First-principles data

r2SCAN+rVV10 gives Sn₂La₅N₂ (P4/mmm, No. 123) a N(EF) of 0.33 per eV per atom.